Calculated properties

CuGa2AsTe2 [I-4m2] was studied in r2SCAN+rVV10, without spin-orbit coupling, averaged at 300 K, over all directions, where its average hole effective mass equals 0.36 m₀.
Within r2SCAN, Ti2Si2O7 [C2/m] is found to have a largest atomic magnetic moment of 0.69 μB, a saturation magnetization of 0.00 T and an energy change from FM to the most stable non-FM ordering of -3 meV per magnetic atom.
Cr2Rh2N [P4/mmm] was studied in r2SCAN, where its largest atomic magnetic moment equals 2.23 μB, its saturation magnetization equals 0.00 T, its abs(P(EF)) equals 0.00 % and its energy change from FM to the most stable non-FM ordering equals -251 meV per magnetic atom.
Within r2SCAN, spinel LiTi2O4 [Fd-3m] (remark: the magnetic order is undecided) is found to have a largest atomic magnetic moment of 0.20 μB, a saturation magnetization of 0.09 T, an abs(P(EF)) of 23 % and an energy change from FM to the most stable non-FM ordering of 4 meV per magnetic atom.
Rh7Pt2 [P-31m] was studied in rev-vdW-DF2, where its volumetric mass density equals 14.46 g cm⁻³, its decomposition energy (negative if stable) equals 8 meV per atom and its total DOS at the Fermi energy equals 1.58 per eV per atom.
TmCu4Ag [F-43m] was studied in r2SCAN, where its volumetric mass density equals 10.16 g cm⁻³, its decomposition energy (negative if stable) equals -51 meV per atom and its total DOS at the Fermi energy equals 0.56 per eV per atom.
Within r2SCAN, K3V3O8 [P-3m1] is found to have a volumetric mass density of 3.27 g cm⁻³, a decomposition energy (negative if stable) of -16 meV per atom and an energy of cohesion of 5.35 eV/atom.
ZnInAlTe4 [I-4] was studied in r2SCAN, where its volumetric mass density equals 5.17 g cm⁻³, its decomposition energy (negative if stable) equals -2 meV per atom and its energy of cohesion equals 2.90 eV/atom.